Task: estimate the RPBE//rev-vdW-DF2 result for Ru(tmm)(CO)3 adsorbed on Al-terminated RuAl(100) precovered with 1.9 tmm per nm² (1.61 nm² cell, tmm: trimethylenemethane) (remark: the same calculation in rev-vdW-DF2 missed its lab check on clean surfaces).
Answer: adsorption energy (negative values indicate binding) 0.62 eV

Q: What does PBEsol ΔSCF on r²SCAN geometries give for an Al atom (bonded to 4 O at 1.77 to 1.88 Å; 2.6 Å from the defect's centre; 2.5 Å into the amorphous Al2O3 from the electrode's outer plane) at H on O's site (1.0 Å outside the electrode's outer plane) in a stack of Mo(110)/a-Al₂O₃/Mo(110) stack with 6.2 extra O atoms per nm² (remark: atoms' shifts narrowly missed their lab check; one small model of the interface; the stack has a lower, rebuilt form; the shift's zero is unsure by a few tenths of an eV; the frozen core made Al's shifts 12% off in test molecules)?
A: The E_B(Al 2p) − ⟨E_B⟩(Al 2p in defect-free amorphous Al₂O₃, 3–5.5 Å from the metal) is -0.89 eV, the Al 2p ΔBE, initial-state part (ref. mean line 3–5.5 Å from the metal in defect-free a-Al₂O₃) is -0.12 eV and the final-state term of ΔE_B(Al 2p) relative to the mean E_B at 3–5.5 Å from the metal in defect-free amorphous Al₂O₃ is -0.77 eV.

Task: estimate the PBEsol on r²SCAN geometries result for an Ni atom dissolved interstitially in amorphous GeS₂ (charge 0, mean over cells' lowest sites) (remark: not checked against measurements; a learned potential made the glass; the guest binds to a flaw of the glass in some cells; the glass settled further in some cells).
Answer: heat of solution relative to bulk Ni -0.12 eV and E_sol (ref. free Ni atom) -5.58 eV

Task: estimate the r²SCAN+rVV10 result for the band of the umbrella of SiH3 bonded to C (one mode per cell) at the reacting site after the step Si2H6(g) → SiH3* + SiH3* (at the two atoms of one dimer (bare Si and bare C)) on (001) face of silicon (2×1 structure, rest of the surface covered with H) (2.4 nm² cell) (remark: not checked against measurements; the product may have lower forms).
Answer: IR intensity per cell from the dynamic dipole normal to the surface 50 km/mol

Task: estimate the r²SCAN result for an O atom (bonded to 3 Ga at 1.81 to 2.08 Å) in a-In–Ga–Zn–O with cation ratio In:Ga:Zn = 1:4:1 (defect-free, quenched sample 6) (remark: such values missed their lab check; a learned potential made the glass).
Answer: nuclear quadrupole coupling constant C_Q of ¹⁷O 5.10 MHz and EFG tensor asymmetry 0.76

Task: estimate the r²SCAN result for a Si_{Al}-Si_{Al} pair in θ-Al₂O₃ (charge -2, Cs symmetry, atom: the defect's Si with the shorter distance to its nearest O, with 3 O and 1 Si as neighbours).
Answer: ω_E (stiffest axis, all other atoms clamped) 624 1/cm, Einstein wavenumber along the intermediate principal axis (all other atoms fixed) 573 1/cm and single-atom vibrational frequency in the softest direction with all other atoms frozen 567 1/cm

Q: What does HSE06 on r²SCAN geometries give for an O atom (bonded to 2 In, 1 Ga and 1 Zn; to 1 In, 1 Ga and 1 Zn without the defect; 2.33 Å from the defect) at an O vacancy with one H 2.2 Å away (charge -1; as H on metal; the missing O was bonded to 1 Ga and 2 Zn; the metals nearest to the vacant site are In at 1.6 Å, In at 1.8 Å, Ga at 2.5 Å, Zn at 2.6 Å and Zn at 3.2 Å) in amorphous In-Ga-Zn oxide (In:Ga:Zn = 2:1:3) (remark: such values missed their lab check; a learned potential made the glass; the structure isn't a minimum in HSE06; metals trap two of the electrons, and in HSE06 such forms are almost never as stable as charge +1; includes a lasting rearrangement of the glass)?
A: The nuclear quadrupole coupling constant C_Q of ¹⁷O is 2.23 MHz.

Q: What does harmonic transition-state theory on rev-vdW-DF2 give for the reaction HCOOH* → COOH* + H* on Ir(211) precovered with 1.8 CH2CHCH2 per nm² (1.09 nm² cell) (remark: this method missed its lab check on clean surfaces' barriers; any barrier to entering the layer is left out)?
A: The log10 of the reactive uptake coefficient at 300 °C, excluding site blocking by the layer is 0.0.

Task: estimate the r²SCAN molecular dynamics result for the recoil ejection of AlF from the surface of AlN (0001) bearing three F atoms for each four Al atoms of the top layer (kick along the outward normal to the group AlF as a whole, which has 3 Al-N bonds to the surface and whose Al lies 1.67 Å below the highest atom, 1.00 nm² cell at 0 K, one trajectory after a recoil of 13.59 eV).
Answer: max atomic displacement (slab atoms, at the time of AlF escape) 1.28 angstrom

Q: What does rev-vdW-DF2 give for Ir_Si in WSi₂(112) (tetragonal phase, Si termination, depth 2.5 Å) (remark: this method missed its lab check on pure metals)?
A: The reaction energy ΔE for host + Ir(s) → Ir-substituted host + Si(s) is 1.56 eV and the energy of segregation from the corresponding site 4.4 Å deep to this site (negative if favorable) is -0.73 eV.

Q: What does PBEsol ΔSCF on r²SCAN+rVV10 geometries give for a surface W atom (bonded to 10 W, and to I of the adsorbate; level with the adsorbate-free surface's top heavy atom; one of 2 alike) beside intact adsorbed EtI on bare W(110) (coverage 0.88 per nm²) (remark: its lab check passed, but had no case like this; at best metastable, as a reacted form is lower)?
A: The W 4f7/2 core-level binding energy (CLBE, Fermi-level reference, aligned to one measured peak) is 31.22 eV and the W 4f7/2 BE shift from the substrate signal is -0.18 eV.

Q: What does optB88-vdW on rev-vdW-DF2 geometries give for an ordered monolayer of the phosphonic acid C8H19O3P (R-PO(OH)2 → RPO3* + H2, R = octyl) on bare Ni(111) (3.21 molecules per nm², 1 per cell) (remark: this kind of calculation missed its lab check; such changes were mostly too negative; noisy by about 0.05 eV)?
A: The change in work function after coating (Δφ) is -0.93 eV.

Task: estimate the HSE06 + one-dimensional multiphonon theory result for B_{Si} in Si₂N₂O (Cmc2₁) (net spin 1 μB at charge 0 and 0 μB at charge -1) (remark: from an extrapolated curve; near or past the s-wave limit, so it only shows fast capture; depends on where the coupling is taken; such values missed their lab check badly, and real capture can be far faster).
Answer: direct MPE hole capture cross section at 300 K (initial charge -1) 3e-12 cm², direct MPE hole capture cross section at 150 K (initial charge -1) 5.9e-12 cm², direct MPE hole capture cross section at 450 K (initial charge -1) 2.2e-12 cm², hole capture coefficient C_p at 300 K by direct multiphonon capture, initial charge state -1 2.3e-05 cm³/s and activation energy of the hole capture cross section near 300 K for charge state -1 -0.02 eV

Q: What does r²SCAN on HSE06 geometries give for an In_{Ga}-Fe_{Ga} pair in wurtzite GaN (charge +1, spin 2, about Cs symmetry)?
A: The sum of Fe atomic spin populations is 3.55 electrons, the sum of Ga atomic spin populations is 0.14 electrons, the sum of In atomic spin populations is 0.01 electrons and the sum of N atomic spin populations is 0.30 electrons.

Q: What does HSE06 (partly with r²SCAN force constants) + T-matrix and Boltzmann transport give for As_{Zn} in ZnTe (F-43m) (charge +1, no free-carrier scattering, 1e20 defects/cm³) (remark: the same calculation in r2SCAN missed its lab check on dopants that give free carriers; the defect's scattering is probably a little low; from a small supercell, whose images affect the defect strongly)?
A: The average phonon-defect scattering rate at 0.5 THz due to force-constant changes only is 0.91 ns⁻¹, the average phonon-defect scattering rate at 1 THz due to force-constant changes only is 51 ns⁻¹, the average phonon-defect scattering rate at 1.5 THz due to force-constant changes only is 63 ns⁻¹ and the average phonon-defect scattering rate at 2 THz due to force-constant changes only is 35 ns⁻¹.

Task: estimate the r²SCAN-D4//ωB97X-D3(BJ) result for gaseous Ni(CH3)2 (remark: a ground state's spin is unsure).
Answer: S–T gap (E_singlet − E_triplet) -21.9 kJ/mol

Q: What does r²SCAN+rVV10 give for the reaction O-H* + Si2Cl6 → O-Si(SiCl3)Cl2* + HCl (first ligand exchange; SiCl3 = trichlorosilyl) on TiN(111), with a full layer of O in the places of the next N, and H on one O in three (0.93 nm² cell)?
A: The ZPE correction to the activation barrier, relative to the adsorbed state is -0.02 eV, the zero-point vibrational energy (ZPVE) correction to the TS energy, relative to the separated reactants is -0.01 eV, the zero-point energy correction to the adsorption energy before reaction is 0.02 eV and the zero-point energy correction to the reaction energy from the separated reactants to the separated products is -0.12 eV.

Q: What does r²SCAN give for an isolated 0.98 nm thick (100) slab of Nb₃Al (Pm-3n) (7 atomic layers, both faces Al/Nb-terminated) (remark: not checked against measurements; magnetic here, unlike the bulk, perhaps spuriously)?
A: The energy ΔE above the bulk crystal at T = 0 K with Al metal as the reservoir for atoms in excess of stoichiometry is 0.448 eV/atom and the surface energy per nominal area at 0 K (excess atoms referenced to Al metal) is 1.99 J m⁻².

Q: What does RPBE//r²SCAN+rVV10 give for a rearranged form of bare C54-TiSi2(001), after adsorbing 11.5 S per nm² (1.57 nm² cell) (remark: a rebuilt layer, which a real surface needn't reach)?
A: The work function (WF) is 4.81 eV and the shift in work function (ΔΦ) caused by the surface modification is 0.51 eV.

Q: What does r²SCAN+rVV10 give for the reaction O-SiH2(NHtBu)* + O → O-SiH(NHtBu)* + OH (hydrogen abstraction by a radical; following O-H* + SiH2(NHtBu)2 → O-SiH2(NHtBu)* + tBuNH2; the grafted Si is bonded to one O of the surface) on α-cristobalite SiO2(101) with 4.9 single silanols per nm² (1.63 nm² cell)?
A: The zero-point energy correction to the reaction energy (separated reactants to separated products) is -0.03 eV.

Q: What does ωB97M-V/SMD//B3LYP-D4 give for the second transition state in the aqueous cleavage of the Ge-Ge bond of Ge(OGeH3)2(GeH3)-GeH3 (a cluster model of germanium under its native oxide) by water (3 further explicit waters, in pure water, associative path; at this point: Ge-Ge breaks)?
A: The Wiberg bond index of the Ge–Ge bond to the leaving group is 0.22, the IAO charge on the central Ge atom is 1.24 e and the IAO charge on the leaving Ge is -0.35 e.

Q: What does HISS give for Re on In's site in bixbyite In2O3 (Ia-3) (on the In site with 6 O neighbours at a mean 2.18 Å, net spin 2 μB at charge +2 and 3 μB at charge +1, in a metastable form at charge +2)?
A: The offset ΔQ of the potential energy curve minima for charge states +2 and +1 is 1.74 amu^½ Å and the largest single-atom relaxation between charge states +2 and +1 is 0.13 angstrom.

Task: estimate the HSE06 result for an O vacancy with added 2 H near the interface of amorphous Al2O3 on amorphous SiO2 (1.2 Å into the amorphous Al2O3 from interface 1) (remark: one site in one model; includes a wider rearrangement of the stack; an unsure charge correction; a lower structure may be missing; the passivant doesn't stay bonded at the defect; not checked against measurements).
Answer: binding energy of 2 H atoms relative to separate interstitials 2.1 Å into amorphous Al₂O₃ (positive if bound), Fermi level at the amorphous Al₂O₃ valence-band edge -0.17 eV

Q: What does r²SCAN give for In_{Zr} in t-ZrO₂?
A: The displacement of In from the lattice site in charge state +1 is 0.12 angstrom.

Task: estimate the HSE06 on r²SCAN geometries result for an In atom (bonded to 5 O at 2.04 to 2.30 Å) in a-InZnO (In:Zn = 2:1) (defect-free, quenched sample 3) (remark: such values missed their lab check, which had only other elements; a learned potential made the glass).
Answer: QCC C_Q for In-115 -198 MHz

Task: estimate the r²SCAN result for a Ga atom (bonded to 4 O; to 5 O without the defect; 2.05 Å from the defect) at an O vacancy (charge 0; the missing O was bonded to 3 Ga; nearest metals Ga at 2.1 Å, Ga at 2.1 Å, Ga at 2.3 Å, Ga at 3.0 Å and Ga at 3.2 Å) in amorphous Ga2O3 (remark: such values missed their lab check; a learned potential made the glass).
Answer: ⁷¹Ga NMR quadrupolar coupling parameter C_Q -14.9 MHz and EFG tensor asymmetry 0.87

Task: estimate the ωB97M(2) with measured sublimation enthalpies and rev-vdW-DF2's formation energy of the solid result for the reaction Ni(CH2CHCH2)2(g) + 2 SiH3N(CH3)2(g) → NiSi2(s) + CH3CHCH2(g) + 2 HN(CH3)2(g) + CH2CCH2(g) + 2 H2(g) (remark: the same calculation in ωB97M-V missed its lab check).
Answer: reaction enthalpy at 298 K 0.58 eV

Q: What does HSE06 on r²SCAN geometries give for a Ga atom (bonded to 5 O; 3.96 Å from the defect) at an O vacancy holding one H (charge +1; as H on metal; the missing O was bonded to 3 In and 1 Ga; nearest metals In at 2.2 Å, In at 2.2 Å, In at 2.2 Å, Ga at 2.3 Å and Ga at 4.0 Å) in a-InGaO (In:Ga = 2:1) (remark: such values missed their lab check; a learned potential made the glass)?
A: The ⁷¹Ga NMR quadrupolar coupling parameter C_Q is -14.4 MHz.

Q: What does ωB97M-V/SMD//B3LYP-D4 give for the reaction of Si(SiH₃)F₂-H with H₃O⁺ in water that cleaves the Si-H bond by acid hydrolysis (cluster model of silicon) (3 further explicit waters, etchant at 1 mol/L, associative path) (remark: this method missed its lab check; probably too high, as the hydronium must stay beside the bond)?
A: The Gibbs free energy barrier at 25 °C (largest rise from the reactants or any preceding minimum) is 101.9 kJ/mol, the lg(k/s⁻¹) per bond from Eyring theory at 25 °C and c(etchant) = 1 mol/L is -5.1 and the log10 of the bimolecular Eyring rate constant per bond (L mol⁻¹ s⁻¹, 25 °C, dilute limit) is -5.1.

Q: What does HSE06 (relaxed in HSE06) give for a-Sn-Zn-O (Sn:Zn = 1:1) containing an H_i defect (155-atom sample no. 5, Fermi level at the conduction band minimum, against ½H2) (remark: a learned potential made the glass; not checked against measurements; includes a lasting rearrangement of the glass)?
A: The formation energy at the energetically preferred site for a hydroxyl beside a pair of trapped electrons, net charge -1 is 0.15 eV.

Q: What does PBEsol on HSE06 geometries give for Ti_{Hf} in polar orthorhombic HfO₂ (Pca2₁) (charge -2, spin 1, about C1 symmetry, nucleus: Hf with 7 O at 2.06 to 2.22 Å, 3.45 Å from the atom with the most spin) (remark: the electron may be partly the host's own)?
A: The site spin magnetisation (Voronoi-cell integration) is 0.021 electrons.

Task: estimate the HISS result for a vacant O site near the interface of (001)-oriented monoclinic ZrO₂ on amorphous SiO₂ (0.5 Å into the monoclinic ZrO2 from interface 2, at a site bonded to 1 Si + 2 Zr, Fermi level at the VBM of monoclinic ZrO2, against O2 molecules) (remark: one site in one model; not checked against measurements).
Answer: E_f (q = +1) 2.08 eV and E_f (q = 0) 6.19 eV